Simulation summary

Within r2SCAN, Si substituting for O in indium gallium zinc oxide in R3m, no. 160 (Si_O in an ordered model, O site with 1 Zn / 3 In nearest neighbours, defect charge +4, Si displaced from the lattice site, interstitial-plus-vacancy-like) (remark: rough, as an atom is too loosely held to be harmonic) is found to have an on-site IFC of Si (softest axis) of 32.1 eV/Å², an intermediate principal value of the onsite force-constant tensor Φii of the silicon atom of 45.5 eV/Å² and a Si self-force constant along the stiffest principal axis of 47.9 eV/Å².